First-principles data

TaNbO5 (space group P1)
functional: GGA-PBEsol
energy relative to the composition-weighted average of Ta2O5 and Nb2O5 in their Cm forms: 4.617 meV per atom